First-principles data

Crystal & System & Theory & Remark & Result \\
\hline
Si & defect pair of substitutional Ga and substitutional Ga, total magnetic moment 0 μB for q = 0 and 1 μB for q = -1 & DD-r2SCAN & such barriers missed their lab check, and real ones can be far lower & electron capture barrier from Marcus theory (initial charge state 0) 0.19 eV; Marcus hole-capture barrier, q = -1 0.04 eV \\
GaN (gallium nitride) & defect pair of a Cd dopant on a Ga site and a Cd dopant on a Ga site, total magnetic moment 2 μB for q = 0 and 1 μB for q = -1 & r²SCAN & such barriers missed their lab check, and real ones can be far lower & Marcus hole-capture barrier, q = -1 0.01 eV \\